Formula & Case & Method & Remark & Result \\
\hline
amorphous InZnO_x (In/Zn = 1/2) & hydroxyl's O at interstitial H (charge +1) & r2SCAN with a full core hole & such values missed their lab check; a learned potential made the glass; some sites aren't minima in HSE06; some sites include a lasting rearrangement of the glass & O K-edge XAS center-of-mass shift vs. the same atom with no defect (avg. of 27 sites) 0.97 eV; shift of the intensity-weighted mean energy of the oxygen K-edge absorption from the same atom's defect-free value, minimum over 27 sites 0.61 eV; change in centroid energy of an atom's O K-edge absorption on introducing the defect, highest of 27 sites 1.31 eV; site-to-site variation in the centroid shift of the oxygen K-edge absorption spectrum (1σ, 27 sites) 0.18 eV; ΔE_centroid(O K-edge), defect minus pristine at the same atom, mean of 3 sites bonded to 2 In 0.89 eV; mean O K-edge XAS centroid shift for the 6 sites bonded to 2 In and 1 Zn, relative to the same atom in the defect-free structure 1.04 eV \\
a-InGaZnO (In:Ga:Zn = 3:1:2) & O atom (of those within 4 Å) whose 1s level changes most at an O vacancy (charge +2) & LAK with a full core hole on r2SCAN geometries & such values missed their lab check; a learned potential made the glass; some sites aren't minima in HSE06; some sites include a lasting rearrangement of the glass & O K-edge XAS center-of-mass shift vs. the same atom with no defect (avg. of 29 sites) -0.08 eV; shift of the intensity-weighted mean energy of the oxygen K-edge absorption from the same atom's defect-free value, minimum over 29 sites -0.90 eV; change in centroid energy of an atom's O K-edge absorption on introducing the defect, highest of 29 sites 0.60 eV; site-to-site variation in the centroid shift of the oxygen K-edge absorption spectrum (1σ, 29 sites) 0.28 eV; centroid shift of the O K-edge X-ray absorption, same atom with versus without the defect, mean over 6 sites bonded to 2 In, 1 Ga and 1 Zn -0.17 eV; mean O K-edge XAS centroid shift for the 5 sites bonded to 2 In and 2 Zn, relative to the same atom in the defect-free structure -0.05 eV \\
amorphous In-Ga-Zn oxide (In:Ga:Zn = 1:2:1) & O atom (of those within 4 Å) whose 1s level changes most at an O vacancy (charge +2) & r2SCAN with half a core hole & such values missed their lab check; a learned potential made the glass; some sites aren't minima in HSE06; some sites include a lasting rearrangement of the glass & ΔE_centroid(O K-edge), defect minus pristine at the same atom, mean of 3 sites bonded to 3 Ga -0.10 eV; mean O K-edge XAS centroid shift for the 3 sites bonded to 2 In and 1 Ga, relative to the same atom in the defect-free structure 0.06 eV; mean O K-edge XAS centroid shift for the 3 sites bonded to 1 In and 2 Ga, relative to the same atom in the defect-free structure -0.28 eV; centroid shift of the O K-edge X-ray absorption, same atom with versus without the defect, mean over 4 sites bonded to 1 In, 2 Ga and 1 Zn -0.35 eV \\
InGaZnO₄ (amorphous) & O atom (of those within 4 Å) whose 1s level changes most at an O vacancy (charge +2) & r2SCAN with half a core hole & such values missed their lab check; a learned potential made the glass; some sites include a lasting rearrangement of the glass & ΔE_centroid(O K-edge), defect minus pristine at the same atom, mean of 3 sites bonded to 3 In -0.05 eV; mean O K-edge XAS centroid shift for the 7 sites bonded to 1 In and 2 Ga, relative to the same atom in the defect-free structure -0.14 eV; centroid shift of the O K-edge X-ray absorption, same atom with versus without the defect, mean over 8 sites bonded to 1 In, 1 Ga and 1 Zn -0.01 eV \\